Computed values

We ran HSE06 on GaInAg4B2S8 (C2) and found that its computed Eg is 2.5 eV.

We ran HSE06@PBE on Cd2SeTe (Pmn2_1) and found that its computed Eg is 1.1 eV.

We ran AM05 on GeTiO3 (P4mm) (at 8 GPa) and found that its computed Eg is 1.5 eV.

We ran r²SCAN on SnAg4La5 (P4/mmm) (+1.12% shear deformation between [110] and [001]) and found that its computed Eg is 0.0 eV.